First-principles data

PBEsol run on NiAl in Pm-3m, V_Ni–V_Al complex (remark: the same calculation in r2SCAN missed its lab check on diffusion in compounds; its lowest form is 2 × Ni vacancy plus Ni on Al's site) finished: defect formation energy (effective), E_f^eff, for the on-stoichiometry crystal at 300 °C = 1.81 eV
r2SCAN run on Al adatom on the Al-terminated D0_22 Al3Hf(101) surface, without reconstruction, thermodynamically most stable termination (remark: not checked against measurements) finished: 300 °C effective formation energy referred to the bulk crystal at stoichiometry = 0.85 eV
r2SCAN run on Os2Al3 in I4/mmm, point defect Al_i (remark: not checked against measurements; uses lower magnetic states in which it wasn't relaxed) finished: defect formation energy (effective), E_f^eff, for the on-stoichiometry crystal at 300 °C = 5.25 eV
PBEsol run on PtAl in P213, point defect V_Pt (remark: the same calculation in r2SCAN missed its lab check on diffusion in compounds) finished: defect formation energy (effective), E_f^eff, for the on-stoichiometry crystal at 300 °C = 1.56 eV
r2SCAN run on Al adatom on Au-terminated fluorite AuAl2(100), without reconstruction, thermodynamically most stable termination (remark: not checked against measurements; its lowest form is 2 × Al vacancy plus 3 × Al adatom; this ideal face wouldn't be stable in equilibrium) finished: 300 °C effective formation energy referred to the bulk crystal at stoichiometry = -1.17 eV
RPBE run on Si adatom on Si-terminated fluorite CoSi2(111), without reconstruction, thermodynamically most stable termination (remark: not checked against measurements; its lowest form is Si on Co's site plus Co adatom; this ideal face wouldn't be stable in equilibrium) finished: 300 °C effective formation energy referred to the bulk crystal at stoichiometry = -0.53 eV
PBEsol run on Cu2Al3 in P-3m1, V_Cu–V_Al complex (remark: the same calculation in r2SCAN missed its lab check on diffusion in compounds; its lowest form is 2 × Cu vacancy plus Cu on Al's site) finished: defect formation energy (effective), E_f^eff, for the on-stoichiometry crystal at 300 °C = 0.37 eV
PBEsol run on the Si vacancy on Si-terminated ThSi2-type LaSi2(001), ideal cut, lowest-energy termination (remark: not checked against measurements; its lowest form is 2 × Si vacancy plus Si adatom; this ideal face wouldn't be stable in equilibrium) finished: 300 °C effective formation energy referred to the bulk crystal at stoichiometry = -0.36 eV
PBEsol run on IrSi in Pnma, Si on Ir's site paired with one Ir vacancy (remark: the same calculation in r2SCAN missed its lab check on diffusion in compounds; the perfect crystal would probably distort at 0 K; the crystal distorts easily, so it may depend on the cell; may not be converged with the cell's size) finished: defect formation energy (effective), E_f^eff, for the on-stoichiometry crystal at 300 °C = 4.92 eV
PBEsol run on Ti vacancy on Al/Ti-terminated Cmmm Al2Ti(010), ideal cleavage, energetically preferred termination, b > a (remark: not checked against measurements; uses lower magnetic states in which it wasn't relaxed) finished: 300 °C effective formation energy referred to the bulk crystal at stoichiometry = 0.37 eV
RPBE run on Al vacancy on the Al-terminated (101) surface of D0_22 Al3Ti, without reconstruction, thermodynamically most stable termination (remark: not checked against measurements; uses lower magnetic states in which it wasn't relaxed) finished: 300 °C effective formation energy referred to the bulk crystal at stoichiometry = 0.27 eV
r2SCAN run on vacancy on the Si sublattice at the Lu-terminated (010) surface of CrB-type LuSi, without reconstruction, thermodynamically most stable termination (remark: not checked against measurements; uses lower magnetic states in which it wasn't relaxed; this ideal face wouldn't be stable in equilibrium) finished: 300 °C effective formation energy referred to the bulk crystal at stoichiometry = 1.60 eV
r2SCAN run on Al3V in I4/mmm, V on Al's site paired with one Al vacancy, D022 structure (remark: this method missed its lab check on diffusion in compounds; uses lower magnetic states in which it wasn't relaxed) finished: defect formation energy (effective), E_f^eff, for the on-stoichiometry crystal at 300 °C = 3.07 eV
r2SCAN run on the Ta adatom on Si-terminated CuAl2-type Ta2Si(211), ideal cut (remark: not checked against measurements; its lowest form is Ta on Si's site plus Si adatom; may include the magnetism of the slab's underside; another, rearranged cut of this plane is lower; this ideal face wouldn't be stable in equilibrium) finished: 300 °C effective formation energy referred to the bulk crystal at stoichiometry = 1.00 eV
RPBE run on Al3Li in Pm-3m, lithium-on-aluminum-site plus aluminum monovacancy pair (remark: the same calculation in r2SCAN missed its lab check on diffusion in compounds) finished: defect formation energy (effective), E_f^eff, for the on-stoichiometry crystal at 300 °C = 1.05 eV
RPBE run on NiSi2 in Fm-3m, interstitial Ni (remark: not checked against measurements; which defect holds an off-stoichiometry is unsure) finished: defect formation energy (effective), E_f^eff, for the on-stoichiometry crystal at 300 °C = 2.19 eV